Calculated properties

r2SCAN+rVV10 run on CsCuNpTe₃ (Cmcm, orthorhombic) finished: ΔE_hull = 0.0 meV per atom, cohesive energy = 3.91 eV per atom, density ρ = 6.55 g/cm³, SOC-corrected formation energy = -1.013 eV per atom